Simulation summary

r2SCAN on r2SCAN+rVV10 geometries run on clean (110) surface of tantalum, surface Ta atom (bonded to H and 10 Ta, and to Si of the adsorbate; 0.1 Å above the adsorbate-free surface's top heavy atom; Ta-Ta 2.82 to 3.37 Å, Ta-adsorbate Si 2.84 Å) beside reacted SiH3(NiPr2) (split into C6H14NSi (on Ta) and 3 × H (on Ta)), surface coverage 0.81 nm⁻² (remark: other products may be lower) finished: atoms-in-molecules (AIM) charge on Ta in the ground state = 0.31 e, Bader charge of Ta with the core hole (hole charge included) = -0.42 e